Formula & System & Method & Remark & Bader charge of Kr [e] & Largest displacement of an atom of the glass [Å] & Strain energy of the glass [eV] \\
\hline
amorphous Si:H at 10 at.% H concentration (cell composition H$_{12}$Si$_{108}$) & one Kr atom, at rest in the lowest-energy site of one cell, centered 2.83 Å from the nearest atom of the pristine glass, shortest contact Kr–Si 3.01 Å & r2SCAN+rVV10 & a learned potential made the glass & -0.06 & 0.19 & 0.19 \\